Simulation summary

formula  space group  method  colour CIELAB (L*)  colour CIELAB (a*)  colour CIELAB (b*)  colour CIELAB (C*)
MgPt5Bi  P4/mmm  r2SCAN meta-GGA  85  0.00  0.00  1
TaCr4Al  F-43m  r2SCAN meta-GGA  84  -1  2  2
GeHfRh2  Cmcm  r2SCAN meta-GGA  72  2  -2  2
Mn4RhTa5  P4/mmm  r2SCAN meta-GGA  80  0.00  0.00  0.00
FeNbRu2  Fm-3m  r2SCAN meta-GGA  79  0.00  -7  7
Cr4LaN4  I4/m  r2SCAN meta-GGA  73  0.00  6  6
Ti2W  I4/mmm  r2SCAN meta-GGA  77  3  1  3
Ga4HoNi  Cmcm  r2SCAN meta-GGA  82  1  0.00  1
Fe6Sn6Tm  P6/mmm  r2SCAN meta-GGA  77  0.00  4  4
AsBiSc2  P6_3/mmc  r2SCAN meta-GGA  73  -1  -6  6
Cu2LaScSn2  P-3m1  r2SCAN meta-GGA  73  -1  4  4
Pt2YZn2  P2_1/m  r2SCAN meta-GGA  76  3  4  5